DFT results

c-Si (Fd-3m) at a substitutional In doping level of 9.2×10²⁰ cm⁻³ (atomic fraction 1.85%), periodic dopants in the neutral charge state, lattice vectors of the r2SCAN-relaxed undoped host, spin-orbit effects omitted by TASK on r2SCAN geometries (remark: not checked against measurements) → rigid-band E_V − E_F of the undoped host at the same hole density 0.323 eV, rigid-band DOS at E_F of the host at the same p-type carrier concentration 4.5e+21 per eV per cm³
SiGe (F-43m) with Ga on 6.25% of the Si sites (1.5×10²¹ cm⁻³), ordered alloy, periodic array of neutral dopants, at the undoped r2SCAN lattice, no spin-orbit coupling by r2SCAN meta-GGA (remark: not checked against measurements) → depth of the Fermi level below the VBM (pristine host, same hole density, compensating jellium) 0.448 eV